DFT results

Mn2Ta5 (I4/mmm); MACE-MPA-0 (machine-learned potential); bulk modulus: 201 GPa